- hexagonal delafossite CuO$_{2}$Y: MACE-MPA-0 (machine-learned potential) E$_{f}$ -2.51 eV atom⁻¹
- NbW$_{5}$ intermetallic (#12): PBEsol+DMFT maximum PM-phase persistent d-shell moment 0.087 μB, largest instantaneous d-shell magnetic moment 1.698 μB, quasiparticle mass enhancement 1.014
- ordered Zn$_{0.5}$Cd$_{0.5}$Se$_{0.25}$Te$_{0.75}$ (#160), superlattice with 2/2 periodicity: MACE-MPA-0 (machine-learned potential) E$_{f}$ -0.52 eV atom⁻¹
- ordered CuAl$_{0.5}$Ga$_{0.5}$O$_{2}$ (#187), superlattice with 2/2 periodicity: hybrid DFT (HSE06) (remark: doubtful: two programs disagree under PBEsol) reciprocal of the direction-averaged inverse hole effective mass 2.938 m₀
- orthorhombic perovskite potassium niobate: mBJ electron band mass 0.66 m₀
- Fe$_{2}$RuRhPt$_{2}$ intermetallic (#99), superlattice with 2/2 periodicity: DFT (r2SCAN) (remark: doubtful) cell volume per atom 13.9 Å^3/atom
- PdAu (P-3m1), 3 + 3 superlattice: DFT (r2SCAN) computed band gap E$_{g}$ 0.00 eV
- CaHLi$_{2}$P (#63): DFT-PBEsol E$_{f}$ -0.76 eV atom⁻¹
- Hf2TaNbMn4 (P4/mmm), 1 + 1 superlattice: DFT-PBEsol R(589 nm) 60.62 %, n(193 nm) 1.248
- titanium manganese oxide Ti$_{3}$Mn$_{3}$O (#157), superlattice with 1/1 periodicity: MACE-MPA-0 (machine-learned potential) θ$_{D}$^el 350.3 K
- Ti$_{2}$CdAu intermetallic (#11), superlattice with 4/4 periodicity: DFT (r2SCAN) electronic DOS in a window of about ±0.4 eV centered on the Fermi energy 0.681 states/eV per atom
- NbMnNi$_{2}$ intermetallic (#139): DFT (r2SCAN) crystal density 8.626 g/cc, mean nearest-neighbor separation 2.610 Å, length of lattice vector a 3.691 Å, unit cell dimension c 7.497 Å, average distance d$_{avg}$ from Nb to the 12 nearest atoms 2.623 Å